Calculated properties

surface reaction CH3CH(CH3)OH_ads → CH3CH(CH3)O_ads + H_ads on Ir(111) with 7.8 × 10¹⁴ cm⁻² of preadsorbed CO, periodic surface cell of 1.03 square nanometres by harmonic transition-state theory on optB88-vdW//rev-vdW-DF2 (remark: the same calculation in rev-vdW-DF2 missed its lab check on clean surfaces' barriers; the layer rearranges into a higher form than its reference, and a lower one may exist; may be too fast, as any rise to the separated fragments isn't counted) → log10 of the forward rate coefficient in s⁻¹ at 200 °C 5.6, log10 of the forward rate coefficient in s⁻¹ at 300 °C 6.8, log10 of the forward rate coefficient in s⁻¹ at 400 °C 7.7
reaction Co(iPr-amd)* + H* → Co* + HiPr-amd* on Co/Si-terminated CoSi2(110), HiPr-amd: N,N'-diisopropylacetamidine, iPr-amd: N,N'-diisopropylacetamidinate by harmonic transition-state theory on RPBE//rev-vdW-DF2 → log₁₀(k_1/s⁻¹), forward step, per site with θ = 1 for each adsorbed reactant, T = 200 °C 3.3, log₁₀(k_1/s⁻¹), forward step, per site with θ = 1 for each adsorbed reactant, T = 300 °C 5.1, log₁₀(k_1/s⁻¹), forward step, per site with θ = 1 for each adsorbed reactant, T = 400 °C 6.4, log₁₀(k_−1/s⁻¹), reverse step, per site with θ = 1 for each reacting adsorbate, T = 300 °C 6.1
cleavage of hydrogen from surface-bound AlHCl, with AlCl and H both staying adsorbed, on Ni2Al3(10-11) terminated by aluminum by harmonic transition-state theory on r2SCAN+rVV10//rev-vdW-DF2 (remark: the same calculation in rev-vdW-DF2 missed its lab check on barriers) → log10 of the forward rate coefficient in s⁻¹ at 200 °C 9.2, log10 of the forward rate coefficient in s⁻¹ at 300 °C 9.9, log10 of the forward rate coefficient in s⁻¹ at 400 °C 10.3, log₁₀(k_−1/s⁻¹), reverse step, per site with θ = 1 for each reacting adsorbate, T = 300 °C 8.1
CHC(O)CHCO* dissociation to CC(O)CHCO* + H* at the (100) surface of rhodium by harmonic transition-state theory on optB88-vdW//rev-vdW-DF2 (remark: the same calculation in rev-vdW-DF2 missed its lab check on barriers) → log10 of the forward rate coefficient in s⁻¹ at 200 °C 7.0, log10 of the forward rate coefficient in s⁻¹ at 300 °C 8.3, log10 of the forward rate coefficient in s⁻¹ at 400 °C 9.1, log₁₀(k_−1/s⁻¹), reverse step, per site with θ = 1 for each reacting adsorbate, T = 300 °C 7.2
the reaction [CH3][N]1[Si]2[N]([CH3])[C]12[CH3]* → cyclo[C(CH3)N(CH3)SiN(CH3)]* on Ru(10-11) by harmonic transition-state theory on rev-vdW-DF2 (remark: this method missed its lab check on barriers; a bond is so stretched that an adsorbate may be little more than its pieces; further bonds break past the saddle) → log10 of the forward rate coefficient in s⁻¹ at 200 °C 11.4, log10 of the forward rate coefficient in s⁻¹ at 300 °C 11.7, log10 of the forward rate coefficient in s⁻¹ at 400 °C 11.9
the reaction (CH3)3CNH2* → CH3C(CH2)(CH3)NH2* + H* on Mo(110) precovered with 10.7 NH per nm², 1.12 nm² cell by harmonic transition-state theory on rev-vdW-DF2 (remark: this method missed its lab check on clean surfaces' barriers; may be too fast, as any rise to the separated fragments isn't counted) → log10 of the forward rate coefficient in s⁻¹ at 200 °C 0.9, log10 of the forward rate coefficient in s⁻¹ at 300 °C 2.8, log10 of the forward rate coefficient in s⁻¹ at 400 °C 4.2, log10 of the reactive sticking probability at 300 °C, assuming no blocking by the layer -9.9
reaction HCl* → Cl* + H* on Ru/Si-terminated CsCl-type RuSi(110) precovered with 3.1 Cl per nm², periodic surface cell of 0.97 square nanometres by harmonic transition-state theory on rev-vdW-DF2 (remark: this method missed its lab check on clean surfaces' barriers; an adsorbed state may be short-lived) → log10 of the forward rate coefficient in s⁻¹ at 200 °C 12.6, log10 of the forward rate coefficient in s⁻¹ at 300 °C 12.5, log10 of the forward rate coefficient in s⁻¹ at 400 °C 12.5
reaction of adsorbed AlH3Br with adsorbed ZrBr3 to adsorbed ZrHBr3 and adsorbed AlH2Br on Al-terminated D0₂₃-ZrAl3(110) by harmonic transition-state theory on r2SCAN+rVV10//rev-vdW-DF2 (remark: the same calculation in rev-vdW-DF2 missed its lab check on barriers) → log₁₀(k_1/s⁻¹), forward step, per site with θ = 1 for each adsorbed reactant, T = 200 °C 12.5, log₁₀(k_1/s⁻¹), forward step, per site with θ = 1 for each adsorbed reactant, T = 300 °C 12.7, log₁₀(k_1/s⁻¹), forward step, per site with θ = 1 for each adsorbed reactant, T = 400 °C 12.8, log₁₀(k_−1/s⁻¹), reverse step, per site with θ = 1 for each reacting adsorbate, T = 300 °C 5.3